DFT results

At the DFT-HSE06 level, CsLi2CeCl6 (R-3) shows a largest spin moment on one atom of 0.985 μB.
According to evGW@r²SCAN, α-stannous selenide (+1.6% uniaxial strain along [100], other dimensions held) has a calculated smallest direct gap of 1.451 eV. Experimentally, unstrained SnSe (Pnma) has a smallest direct gap of 1.3 eV (bulk).
At the DFT (LDA) level, TiMo₂SiC₄ (P3m1, trigonal) (remark: doubtful: it includes the strain energy of another functional's geometry) shows a formation energy of 0.20 eV/atom.
At the r²SCAN+rVV10 level, ZrWS₂Te₂ (P3m1, trigonal) (at 4 GPa) shows a density of states within about 0.2 eV of the Fermi level of 0.368 states/eV per atom.